Computed values

According to PBE, a (112̄0) slab of Cs₂PdC₂ [P3̄m1] (d_slab = 5.7 Å) has an electron affinity of 0.70 eV.

At the PBE0@PBE level, a (001) slab of tetragonal scheelite KO₄I (d_slab = 9.7 Å) shows an electron affinity of 4.17 eV.